Calculated properties

| compound | system | method | remark | activation energy of the defect's diffusivity (charge +1, 100 to 400 °C) [eV] | log10 of the diffusivity's Arrhenius prefactor in cm²/s (charge +1, 100 to 400 °C) |
|---|---|---|---|---|---|
| hydrogen interstitial defect in a-In-Ti-O, In/Ti = 5/1 | realization no. 2 of the 155-atom cell | HSE06 + transition-state theory with r²SCAN prefactors | a learned potential made the glass; the activation energy is too high, to judge by measurements on In-Ga-Zn oxides | 1.51 | -0.3 |